First-principles data

With r2SCAN meta-GGA, we obtain for Sc6WTe2 [P-62m] a states at the Fermi level per eV per atom of its element (Sc 3d) of 1.02, a states at the Fermi level per eV per atom of its element (W 5d) of 0.52, a states at the Fermi level per eV per atom of its element (Te 5s) of 0.008 and a states at the Fermi level per eV per atom of its element (Te 5p) of 0.066. With r2SCAN meta-GGA, we obtain for Sr₃MgGa₃ [Cmcm] a states at the Fermi level per eV per atom of its element (Sr 4d) of 0.59, a states at the Fermi level per eV per atom of its element (Ga 4s) of 0.035 and a states at the Fermi level per eV per atom of its element (Ga 4p) of 0.74. With r2SCAN meta-GGA, we obtain for LaCoZn₂ [R3m] a states at the Fermi level per eV per atom of its element (La 5d) of 0.92, a states at the Fermi level per eV per atom of its element (La 4f) of 0.10, a states at the Fermi level per eV per atom of its element (Co 3d) of 0.71 and a states at the Fermi level per eV per atom of its element (Zn 3d) of 0.012. With r2SCAN meta-GGA, we obtain for Y2Ta2C3 [C2/m] a states at the Fermi level per eV per atom of its element (Y 4d) of 0.59, a states at the Fermi level per eV per atom of its element (Ta 5d) of 0.61 and a states at the Fermi level per eV per atom of its element (C 2p) of 0.12. Calculations on Ca₂Rh₄AgSb₃ [P4̄m2] with r2SCAN meta-GGA yield a states at the Fermi level per eV per atom of its element (Ca 3d) of 0.34, a states at the Fermi level per eV per atom of its element (Rh 4d) of 0.61, a states at the Fermi level per eV per atom of its element (Ag 4d) of 0.097, a states at the Fermi level per eV per atom of its element (Sb 5s) of 0.039 and a states at the Fermi level per eV per atom of its element (Sb 5p) of 0.55. Calculations on LaPd₆Sn [P4/mmm] with r2SCAN meta-GGA yield a states at the Fermi level per eV per atom of its element (La 5d) of 0.21, a states at the Fermi level per eV per atom of its element (La 4f) of 0.026, a states at the Fermi level per eV per atom of its element (Pd 4d) of 0.12, a states at the Fermi level per eV per atom of its element (Sn 5s) of 0.027 and a states at the Fermi level per eV per atom of its element (Sn 5p) of 0.39. Calculations on BaAu₂GaSn [P4/nmm] with r2SCAN meta-GGA yield a states at the Fermi level per eV per atom of its element (Ba 5d) of 0.57, a states at the Fermi level per eV per atom of its element (Au 5d) of 0.10, a states at the Fermi level per eV per atom of its element (Ga 4s) of 0.061, a states at the Fermi level per eV per atom of its element (Ga 4p) of 0.57, a states at the Fermi level per eV per atom of its element (Sn 5s) of 0.034 and a states at the Fermi level per eV per atom of its element (Sn 5p) of 0.61. Calculations on Zr4CoGe [P4/mcc] with r2SCAN meta-GGA yield a states at the Fermi level per eV per atom of its element (Zr 4d) of 0.99, a states at the Fermi level per eV per atom of its element (Co 3d) of 0.72, a states at the Fermi level per eV per atom of its element (Ge 4s) of 0.028 and a states at the Fermi level per eV per atom of its element (Ge 4p) of 0.20. With r2SCAN meta-GGA, we obtain for Ni9GaSi2 [P4/mmm] a states at the Fermi level per eV per atom of its element (Ni 3d) of 0.77, a states at the Fermi level per eV per atom of its element (Ga 4s) of 0.038, a states at the Fermi level per eV per atom of its element (Ga 4p) of 0.049 and a states at the Fermi level per eV per atom of its element (Si 3p) of 0.063. With r2SCAN meta-GGA, we obtain for Ta₂PtAl [P4mm] a states at the Fermi level per eV per atom of its element (Ta 5d) of 0.63, a states at the Fermi level per eV per atom of its element (Pt 5d) of 0.12 and a states at the Fermi level per eV per atom of its element (Al 3p) of 0.16. With r2SCAN meta-GGA, we obtain for LaSc2Pd [P4/mmm] a states at the Fermi level per eV per atom of its element (La 5d) of 0.56, a states at the Fermi level per eV per atom of its element (La 4f) of 0.081, a states at the Fermi level per eV per atom of its element (Sc 3d) of 0.52 and a states at the Fermi level per eV per atom of its element (Pd 4d) of 0.10. With r2SCAN meta-GGA, we obtain for Sr₂CoRhIn₄ [Amm2] a states at the Fermi level per eV per atom of its element (Sr 4d) of 0.35, a states at the Fermi level per eV per atom of its element (Co 3d) of 0.64, a states at the Fermi level per eV per atom of its element (Rh 4d) of 0.47, a states at the Fermi level per eV per atom of its element (In 5s) of 0.052 and a states at the Fermi level per eV per atom of its element (In 5p) of 0.43. With r2SCAN meta-GGA, we obtain for Zr4RhPd3 [Pm] a states at the Fermi level per eV per atom of its element (Zr 4d) of 0.98, a states at the Fermi level per eV per atom of its element (Rh 4d) of 0.20 and a states at the Fermi level per eV per atom of its element (Pd 4d) of 0.13. Calculations on CaAu₂In [Fm3̄m] with r2SCAN meta-GGA yield a states at the Fermi level per eV per atom of its element (Ca 3d) of 0.31, a states at the Fermi level per eV per atom of its element (Au 5d) of 0.068, a states at the Fermi level per eV per atom of its element (In 5s) of 0.080 and a states at the Fermi level per eV per atom of its element (In 5p) of 0.61. Calculations on SrAu₄Al₂ [I4/mmm] with r2SCAN meta-GGA yield a states at the Fermi level per eV per atom of its element (Sr 4d) of 0.38, a states at the Fermi level per eV per atom of its element (Au 5d) of 0.073 and a states at the Fermi level per eV per atom of its element (Al 3p) of 0.37. With r2SCAN meta-GGA, we obtain for ScMgCo4B4 [P4/mmm] a states at the Fermi level per eV per atom of its element (Sc 3d) of 0.66, a states at the Fermi level per eV per atom of its element (Co 3d) of 0.62 and a states at the Fermi level per eV per atom of its element (B 2p) of 0.21. Calculations on Zr₂Ir₂Ge [C2/c] with r2SCAN meta-GGA yield a states at the Fermi level per eV per atom of its element (Zr 4d) of 0.53, a states at the Fermi level per eV per atom of its element (Ir 5d) of 0.31, a states at the Fermi level per eV per atom of its element (Ge 4s) of 0.016 and a states at the Fermi level per eV per atom of its element (Ge 4p) of 0.25. Calculations on Sc₂Fe₃Al₉ [C2/c] with r2SCAN meta-GGA yield a states at the Fermi level per eV per atom of its element (Sc 3d) of 0.55, a states at the Fermi level per eV per atom of its element (Fe 3d) of 0.97 and a states at the Fermi level per eV per atom of its element (Al 3p) of 0.20. With r2SCAN meta-GGA, we obtain for SrPd₉Ge₃ [C2/m] a states at the Fermi level per eV per atom of its element (Sr 4d) of 0.25, a states at the Fermi level per eV per atom of its element (Pd 4d) of 0.34, a states at the Fermi level per eV per atom of its element (Ge 4s) of 0.042 and a states at the Fermi level per eV per atom of its element (Ge 4p) of 0.53. Calculations on ZrPdSn [Pnma] with r2SCAN meta-GGA yield a states at the Fermi level per eV per atom of its element (Zr 4d) of 0.24, a states at the Fermi level per eV per atom of its element (Pd 4d) of 0.060, a states at the Fermi level per eV per atom of its element (Sn 5s) of 0.001 and a states at the Fermi level per eV per atom of its element (Sn 5p) of 0.044. Calculations on TiVCo₂ [P4/mmm] with r2SCAN meta-GGA yield a states at the Fermi level per eV per atom of its element (Ti 3d) of 0.54, a states at the Fermi level per eV per atom of its element (V 3d) of 1.48 and a states at the Fermi level per eV per atom of its element (Co 3d) of 0.30. With r2SCAN meta-GGA, we obtain for ordered SrIr₂Sn₀.₅Ge₁.₅ [P4̄m2] a states at the Fermi level per eV per atom of its element (Sr 4d) of 0.34, a states at the Fermi level per eV per atom of its element (Ir 5d) of 0.42, a states at the Fermi level per eV per atom of its element (Sn 5s) of 0.057, a states at the Fermi level per eV per atom of its element (Sn 5p) of 0.40, a states at the Fermi level per eV per atom of its element (Ge 4s) of 0.048 and a states at the Fermi level per eV per atom of its element (Ge 4p) of 0.30. Calculations on Sc₂CuIn [P4/mmm] with r2SCAN meta-GGA yield a states at the Fermi level per eV per atom of its element (Sc 3d) of 0.91, a states at the Fermi level per eV per atom of its element (Cu 3d) of 0.13, a states at the Fermi level per eV per atom of its element (In 5s) of 0.019 and a states at the Fermi level per eV per atom of its element (In 5p) of 0.26. With r2SCAN meta-GGA, we obtain for Mg₂Co₂Ga [Immm] a states at the Fermi level per eV per atom of its element (Co 3d) of 0.50, a states at the Fermi level per eV per atom of its element (Ga 4s) of 0.056 and a states at the Fermi level per eV per atom of its element (Ga 4p) of 0.38. With r2SCAN meta-GGA, we obtain for La3InSn4 [Fmm2] a states at the Fermi level per eV per atom of its element (La 5d) of 0.17, a states at the Fermi level per eV per atom of its element (La 4f) of 0.048, a states at the Fermi level per eV per atom of its element (In 5s) of 0.018, a states at the Fermi level per eV per atom of its element (In 5p) of 0.073, a states at the Fermi level per eV per atom of its element (Sn 5s) of 0.013 and a states at the Fermi level per eV per atom of its element (Sn 5p) of 0.13. Calculations on YFe₂Co₉ [P4/mbm] with r2SCAN meta-GGA yield a states at the Fermi level per eV per atom of its element (Y 4d) of 0.46, a states at the Fermi level per eV per atom of its element (Fe 3d) of 0.67 and a states at the Fermi level per eV per atom of its element (Co 3d) of 0.88. With r2SCAN meta-GGA, we obtain for ZrCoGe [Pnma] a states at the Fermi level per eV per atom of its element (Zr 4d) of 0.76, a states at the Fermi level per eV per atom of its element (Co 3d) of 0.86, a states at the Fermi level per eV per atom of its element (Ge 4s) of 0.012 and a states at the Fermi level per eV per atom of its element (Ge 4p) of 0.19. Calculations on Ca₃Cu₂Zn₃ [Cmcm] with r2SCAN meta-GGA yield a states at the Fermi level per eV per atom of its element (Ca 3d) of 0.69, a states at the Fermi level per eV per atom of its element (Cu 3d) of 0.072 and a states at the Fermi level per eV per atom of its element (Zn 3d) of 0.006. Calculations on Ti₆RuRh₅ [Immm] with r2SCAN meta-GGA yield a states at the Fermi level per eV per atom of its element (Ti 3d) of 1.01, a states at the Fermi level per eV per atom of its element (Ru 4d) of 0.30 and a states at the Fermi level per eV per atom of its element (Rh 4d) of 0.54. With r2SCAN meta-GGA, we obtain for VMo₅Cr₄ [P4/mmm] a states at the Fermi level per eV per atom of its element (V 3d) of 0.61, a states at the Fermi level per eV per atom of its element (Mo 4d) of 0.34 and a states at the Fermi level per eV per atom of its element (Cr 3d) of 0.44. Calculations on Ru₂HfSb [P4/mmm] with r2SCAN meta-GGA yield a states at the Fermi level per eV per atom of its element (Ru 4d) of 0.41, a states at the Fermi level per eV per atom of its element (Hf 5d) of 0.11, a states at the Fermi level per eV per atom of its element (Sb 5s) of 0.11 and a states at the Fermi level per eV per atom of its element (Sb 5p) of 0.14. Calculations on Zr₂W₄Al₃C₃ [C2/c] with r2SCAN meta-GGA yield a states at the Fermi level per eV per atom of its element (Zr 4d) of 0.56, a states at the Fermi level per eV per atom of its element (W 5d) of 0.75, a states at the Fermi level per eV per atom of its element (Al 3p) of 0.12 and a states at the Fermi level per eV per atom of its element (C 2p) of 0.12.